{"formula": "Sr2Sb2O2S3", "sg": "C2/m, monoclinic", "xc": "PBEsol+D3", "E_form [eV atom⁻¹]": -1.81}
{"formula": "LiHgBiF6", "sg": "P3, trigonal", "xc": "r²SCAN+D3(BJ)+SOC", "E_form [eV atom⁻¹]": -2.34}
{"formula": "In2GaAs2Sb", "sg": "Cm, monoclinic", "xc": "PET-OMAD-S (machine-learned potential)", "E_form [eV atom⁻¹]": -0.16}
{"formula": "Ga2Al3P2Bi3", "sg": "R3m, rhombohedral", "xc": "r2SCAN", "E_form [eV atom⁻¹]": -0.15}
{"formula": "Nb6Mo5W", "sg": "Imm2, orthorhombic", "xc": "HSE06", "E_form [eV atom⁻¹]": -0.08}
{"formula": "InGa4PAs4", "sg": "R3m", "xc": "HSE06", "E_form [eV atom⁻¹]": -0.42}
{"formula": "Zr3B4", "sg": "Immm, orthorhombic", "xc": "r²SCAN-L", "E_form [eV atom⁻¹]": -0.82}
{"formula": "K2SrPb2Se4", "sg": "C2/m, monoclinic", "xc": "r²SCAN+rVV10", "E_form [eV atom⁻¹]": -1.22}
{"formula": "B2AsP", "sg": "Cm, monoclinic", "xc": "r²SCAN+D3(BJ)", "remark": "doubtful: it includes the strain energy of another functional's geometry", "E_form [eV atom⁻¹]": -0.29}
{"formula": "ZrCo2Si2", "sg": "I4/mmm, tetragonal", "xc": "HSE06", "remark": "doubtful: it includes the strain energy of another functional's geometry", "E_form [eV atom⁻¹]": -0.68}
{"formula": "Ag2PS3", "sg": "Imm2", "xc": "PBEsol", "E_form [eV atom⁻¹]": -0.15}
{"formula": "LiInCu4", "sg": "F-43m", "xc": "LAK", "remark": "doubtful: it includes the strain energy of another functional's geometry", "E_form [eV atom⁻¹]": -0.05}
{"formula": "LaPd2Al", "sg": "P63/mmc, hexagonal", "xc": "SCAN", "E_form [eV atom⁻¹]": -1.00}
{"formula": "Nb2MoRu", "sg": "Fm-3m, cubic", "xc": "HSE06", "E_form [eV atom⁻¹]": -0.39}
{"formula": "Ga2AlNAs2", "sg": "Cm, monoclinic", "xc": "SOGGA11", "E_form [eV atom⁻¹]": -0.31}
{"formula": "In4Al2PN5", "sg": "P3m1, trigonal", "xc": "PBEsol", "E_form [eV atom⁻¹]": -0.25}
{"formula": "Ni4InAl3", "sg": "P4/mmm, tetragonal", "xc": "PBEsol", "E_form [eV atom⁻¹]": -0.53}
{"formula": "CuAgCdSnS4", "sg": "I-4, tetragonal", "xc": "r2SCAN", "E_form [eV atom⁻¹]": -0.51}
{"formula": "Ca3AgIn2", "sg": "P4/mmm, tetragonal", "xc": "PBEsol", "E_form [eV atom⁻¹]": -0.43}
{"formula": "Ge3Si2", "sg": "R-3m", "xc": "TM", "remark": "doubtful: it includes the strain energy of another functional's geometry", "E_form [eV atom⁻¹]": 0.02}
{"formula": "V2Os3", "sg": "I4/mmm, tetragonal", "xc": "AM05", "E_form [eV atom⁻¹]": -0.05}
{"formula": "MgPt2Si", "sg": "I4/mmm, tetragonal", "xc": "PBEsol", "E_form [eV atom⁻¹]": -0.61}
{"formula": "Ge3P4", "sg": "Fd-3m", "xc": "r²SCAN+SOC", "E_form [eV atom⁻¹]": 0.27}
{"formula": "TiWTaC3", "sg": "Imm2, orthorhombic", "xc": "HSE06", "remark": "doubtful: it includes the strain energy of another functional's geometry", "E_form [eV atom⁻¹]": -0.58}